Calculated properties

HSE06 run on Cd₂ZnPuO₆ (R3, No. 146) finished: calculated minimum direct band gap = 2.59 eV
HSE06 run on BaRuV₂O₈ (C2/m, No. 12) finished: calculated minimum direct band gap = 1.69 eV
GW (G0W0 from HSE06) run on Cu₂HgSnTe₃S (Cm, No. 8) finished: calculated minimum direct band gap = 0.52 eV
HSE06 run on K₂AmTeO₆ (Fm-3m, No. 225) finished: calculated minimum direct band gap = 2.28 eV